{"formula": "CsK2RbAu2P2", "sg": "Pm", "case": "+1% biaxial strain in the (001) plane", "xc": "r²SCAN", "lowest zone-centre optic mode frequency (negative when imaginary) [cm-1]": 35.75}
{"formula": "Ag3NbS2TeSe", "sg": "Cm", "xc": "r²SCAN", "unit-cell parameter a [Å]": 8.413, "b-axis length [Å]": 9.037, "lattice parameter c [Å]": 6.166, "volumetric mass density [g/cm³]": 4.875, "mean distance to the closest neighbouring atom [Å]": 2.472, "β (conventional cell) [degrees]": 93.00}
{"formula": "CsNaMg2As2", "sg": "No. 99", "xc": "DFT-LDA", "ΔEf [eV/atom]": -0.7}
{"formula": "Sr3CoO6", "sg": "No. 12", "xc": "optB86b-vdW", "density of states within about 0.2 eV of the Fermi energy [states/eV per atom]": 0.765, "degree of spin polarisation around EF [%]": -99.44, "maximum local spin moment [μ_B]": 1.435}
{"formula": "PCl2Br", "sg": "No. 1", "xc": "DFT-LDA", "bulk elastic modulus [GPa]": 10}
{"formula": "hexagonal GaTe", "sg": "P63/mmc", "case": "+2.4% uniaxial strain along [1-100], other dimensions held", "xc": "r2SCAN+D3(BJ)", "lowest zone-centre optic mode frequency (negative when imaginary) [cm-1]": 14.76}
{"formula": "AlS", "sg": "No. 58", "xc": "PBEsol on HSE06 bands with spin–orbit coupling", "directionally averaged electron mobility at 300 K [cm2/V·s]": 10.73, "orientation-averaged mobility of holes at 300 K [cm2/V·s]": 14.45}
{"formula": "Ta3Mn", "sg": "No. 123", "xc": "rSCAN", "cell volume per atom [Å3/atom]": 16}
{"formula": "GeTiO4", "sg": "No. 65", "xc": "MS2", "remark": "doubtful: it includes the strain energy of another functional's geometry", "ΔEf [eV/atom]": -2.4}
{"formula": "MoPt2Al", "sg": "No. 123", "xc": "HSE", "ΔEf [eV/atom]": -0.7}
{"formula": "B5N2As3", "sg": "Imm2", "xc": "rev-vdW-DF2", "remark": "doubtful: it includes the strain energy of another functional's geometry", "ΔEf [eV/atom]": 0.0}
{"formula": "Cu2HgSiSe4", "sg": "I-42m", "case": "-3% biaxial strain in the (001) plane", "xc": "OFR2", "strain energy Es [meV/atom]": 9.151, "average in-plane stress (tensile positive) [GPa]": -2.298}
{"formula": "W3Ru", "sg": "No. 71", "xc": "r2SCAN+rVV10", "density of states within about 0.2 eV of the Fermi energy [states/eV per atom]": 0.771, "average band velocity magnitude at EF [10⁵ m/s]": 4.378}
{"formula": "ordered Sn0.4Si0.1Ge0.5", "sg": "No. 44", "xc": "MACE-MPA-0 (machine-learned potential)", "remark": "without LO-TO splitting", "highest phonon wavenumber at q = 0 (without LO–TO splitting) [cm-1]": 273}
{"formula": "CdHe2HfF6", "sg": "No. 225", "case": "fixed CdHe2TiF6 cell", "xc": "GGA-PBEsol", "static dielectric constant κ": 7}
{"formula": "GaAl2As3", "sg": "No. 36", "xc": "PET-MAD-S 1.6 (machine-learned potential)", "ΘD (elastic) [K]": 358.3}
{"formula": "CuAlTe2", "sg": "R3m", "xc": "PET-OMAD-S (machine-learned potential)", "lowest zone-centre optic mode frequency (negative when imaginary) [cm-1]": 37.99}
{"formula": "AgHfZn4", "sg": "No. 191", "case": "fixed MgHfZn4 cell", "xc": "r²SCAN", "phonon-limited in-plane resistivity ρab at 300 K [μΩ cm]": 26.20, "ρph(300 K) along c [μΩ cm]": 15.29, "λep": 0.539, "electronic mean free path ℓ at 300 K [nm]": 6.136}
{"formula": "Ba2Sr2SbBr5", "sg": "No. 71", "xc": "GGA-PBEsol", "static dielectric constant κ": 9}
{"formula": "Ba4Se2BrCl3", "sg": "No. 8", "xc": "GGA-PBEsol", "lowest zone-centre optic mode frequency (negative when imaginary) [cm-1]": 47.32, "mean electronic dielectric constant ε∞": 4.002, "static refractive index n(0) averaged over directions": 2.001}
{"formula": "Ba4Ge3O10", "sg": "No. 139", "case": "+1.5% strain applied along the [110] axis", "xc": "SCAN", "calculated lowest direct bandgap [eV]": 1.164}
{"formula": "Li4Ag3AuS4", "sg": "C2/m", "xc": "r²SCAN", "mean electronic dielectric constant ε∞": 5.394, "static refractive index n(0) averaged over directions": 2.322}
{"formula": "LaHfNbO6", "sg": "No. 163", "case": "biaxial ε∥ = +0.5%, (0001) plane", "xc": "GGA-PBEsol", "cell volume per atom [Å3/atom]": 14}
{"formula": "SrAgAsO4", "sg": "Cmcm", "xc": "optB88-vdW", "cell volume per atom [Å3/atom]": 16}